Calculated properties

## Mn-Au-Sn compound MnAu<sub>2</sub>Sn<sub>3</sub> (R-3c, rhombohedral)
r²SCAN results
ρ<sub>calc</sub>: 9.98 g/cc
E<sub>hull</sub> (compound itself excluded from the hull): 72 meV per atom
cohesive energy: 3.41 eV atom⁻¹
DOS at the Fermi level: 0.38 per eV per atom